First-principles data

tetragonal AgInSe<sub>2</sub>(110) deposited on zircon-type CaCrO<sub>4</sub>(101)
functional: r2SCAN+rVV10 with HSE06 band edges
valence-band offset (AgInSe<sub>2</sub> minus CaCrO<sub>4</sub>): 2.78 eV
conduction-band offset (AgInSe<sub>2</sub> minus CaCrO<sub>4</sub>): 0.10 eV

P63/mmc Be(0001) on P21/m V2O5(001)
functional: r2SCAN+rVV10
shortest nearest-neighbour distance across the interface: 1.49 Å
interface dipole: -1.86 eV

La occupying the Si site at the SiO<sub>2</sub>/Si(001) boundary, abrupt model, 1.69×10¹⁴ per cm²
functional: HSE06
remark: energies inside the insulator are largely the cost of charging the slab; a lone dopant may differ; an idealized interface; this method failed its lab check
E(Si site, interior of Si) − E(main interface site): 2.24 eV
interfacial substitutional (Si site) energy offset from the main interface site: 0.00 eV

rhombohedral Pt<sub>2</sub>Te<sub>3</sub>(0001) on an orthorhombic SrSi<sub>6</sub>N<sub>8</sub>(010) substrate
functional: r2SCAN+rVV10
remark: this method failed a lab check: work of separation
work of separation (WoS): 0.29 J/m^2

I4/mmm Sm2O2Te(101) on P42/mnm TiO2(110)
functional: r2SCAN+rVV10
work of separation (WoS): 0.99 J/m^2
shortest nearest-neighbour distance across the interface: 2.36 Å
interface dipole: -2.10 eV

P-4m2 Ga2AsP(001) [zincblende (100)] on F-43m ZnSe(100), fit 2
functional: r2SCAN+rVV10 with dielectric-dependent hybrid r2SCAN band edges
remark: not checked against measurements
valence-band offset (Ga<sub>2</sub>AsP minus ZnSe): 0.55 eV
conduction-band offset (Ga<sub>2</sub>AsP minus ZnSe): -0.35 eV

2D heterostructure MoTe<sub>2</sub>/PtS<sub>2</sub>
functional: HSE06 with r2SCAN's spin-orbit shift
calculated energy gap of PtS<sub>2</sub>: 2.621 eV
calculated energy gap of MoTe<sub>2</sub>: 1.367 eV

F-43m AlAs(110) on Pnma LaFeO3(100)
functional: r2SCAN+rVV10
work of separation (WoS): 1.88 J/m^2
shortest nearest-neighbour distance across the interface: 1.81 Å
interface dipole: 1.65 eV

orthorhombic Zr<sub>3</sub>AlN(001) on a tetragonal ScPO<sub>4</sub>(100) substrate
functional: r2SCAN+rVV10
shortest nearest-neighbour distance across the interface: 2.13 Å
interface dipole: -0.15 eV

amorphous Pr<sub>0.6</sub>Ge<sub>0.4</sub>O<sub>1.7</sub>–GaN interface
functional: r2SCAN
remark: a learned potential made the glass
insulator density: 5.655 g cm⁻³
optical permittivity of the dielectric: 3.613

tetragonal HfH<sub>2</sub>(112) on a cubic Ca<sub>3</sub>SnO(100) substrate
functional: r2SCAN+rVV10
shortest nearest-neighbour distance across the interface: 2.03 Å
interface dipole: 1.41 eV

Sn in place of Ga at the interface of Al(001) on GaAs(001), ending in As, 1.56×10¹⁴ per cm²
functional: r2SCAN
remark: an idealized interface; this method failed its lab check on Si and Ge
ΔE (substituting for Ga in bulk GaAs, relative to the main interface site): 0.76 eV
ΔE (replacing Ga in GaAs atomic layer 6, with respect to the main interface site): 0.52 eV
energy to move the impurity from the main interface site to the Ga site in the fourth atomic layer of GaAs: 0.30 eV
E<sub>rel</sub> (Ga site, GaAs atomic layer 2, main interface site = 0): 0.00 eV